Computed values

formula  symmetry  functional  result
ordered Zr$_{0.5}$Ti$_{1.5}$CS  P3m1  r2SCAN  avg. Bader charge (Zr) 1.77 e; avg. Bader charge (Ti) 1.66 e; avg. Bader charge (C) -2.06 e; avg. Bader charge (S) -1.32 e
tetragonal lanthanum carbide  I4/mmm  r2SCAN  avg. Bader charge (La) 1.85 e; avg. Bader charge (C) -0.92 e
Cu$_{4}$GaGe  Imma  r2SCAN  avg. Bader charge (Cu) -0.04 e; avg. Bader charge (Ga) 0.18 e; avg. Bader charge (Ge) -0.03 e
Y$_{2}$AuSi  Amm2  r2SCAN  avg. Bader charge (Y) 1.72 e; avg. Bader charge (Au) -1.91 e; avg. Bader charge (Si) -1.54 e
LaCeO$_{2}$Br$_{2}$  P4mm  r²SCAN+rVV10  avg. Bader charge (La) 2.09 e; avg. Bader charge (Ce) 2.07 e; avg. Bader charge (O) -1.34 e; avg. Bader charge (Br) -0.75 e
ordered Hf$_{0.5}$Zr$_{0.5}$Co  P4/mmm  r2SCAN  avg. Bader charge (Hf) 1.34 e; avg. Bader charge (Zr) 1.39 e; avg. Bader charge (Co) -1.36 e
BaCu$_{5}$In$_{2}$  Immm  r2SCAN  avg. Bader charge (Ba) 1.21 e; avg. Bader charge (Cu) -0.27 e; avg. Bader charge (In) 0.08 e
TlTiVCl6  C2/c  r²SCAN+U+rVV10  avg. Bader charge (Tl) 0.80 e; avg. Bader charge (Ti) 1.93 e; avg. Bader charge (V) 1.46 e; avg. Bader charge (Cl) -0.70 e
V$_{11}$Pt  Immm  r2SCAN  avg. Bader charge (V) 0.20 e; avg. Bader charge (Pt) -2.19 e
Mn$_{3}$Rh  I4/mmm  r2SCAN  avg. Bader charge (Mn) 0.41 e; avg. Bader charge (Rh) -1.23 e
Na2CO3  P63/mmc  r2SCAN  avg. Bader charge (Na) 0.90 e; avg. Bader charge (C) 2.33 e; avg. Bader charge (O) -1.38 e
C10H10N6  P-1  r²SCAN+rVV10  avg. Bader charge (C) 0.37 e; avg. Bader charge (H) 0.11 e; avg. Bader charge (N) -0.81 e